Crystal & Space group & Method & Remark & K_0 [GPa] \\
\hline
cubic NbCoCu4 & F-43m & r2SCAN & doubtful: a missing or small moment may come from starting with too little spin, or none & 196 \\
cubic LaAg7O12 & Im-3 & MACE-MPA-0 (machine-learned potential) & - & 127 \\
tetragonal La2SnO2 & I4/mmm & MACE-MPA-0 (machine-learned potential) & - & 68 \\
tetragonal PtCo2PdNi4 & P-4m2 & EAM (force field) & - & 186 \\
monoclinic K2PbZn2S4 & C2/m & SevenNet-l3i5 (machine-learned potential) & - & 25 \\
monoclinic Ge8H19AlCl2N2 & P2_1 & rVV10 & - & 8 \\
tetragonal Rb2ZnCl2Br2 & I4/mmm & LDA & - & 28 \\
tetragonal Y2Ni4AlSi3 & P-4m2 & PET-OMat-S (machine-learned potential) & - & 131 \\